DFT results

* H-terminated Si(110) surface, one H atop each top Si atom, after Cl substitution of 4.8 H nm⁻², 1.25 nm² surface cell: r2SCAN+rVV10 (remark: from a provisional projection) mean ICOHP of the intact back bonds to Si before the modification (surface Si bonded to 1 Cl of the added atoms) -5.56 eV, mean ICOHP of the intact back bonds to Si after the modification (surface Si bonded to 1 Cl of the added atoms) -5.59 eV
* 4H-SiC(0001), with one H on each top Si atom, after adsorbing 6.1 HCl per nm², 0.98 nm² surface cell: r2SCAN+rVV10 (remark: a rebuilt layer, which a real surface needn't reach; from a provisional projection; on the hexagonally stacked one of this polytype's two terraces) mean ICOHP of the intact back bonds to Si before the modification (surface C bonded to 1 H of the added atoms) -7.08 eV, mean ICOHP of the intact back bonds to Si after the modification (surface C bonded to 1 H of the added atoms) -7.24 eV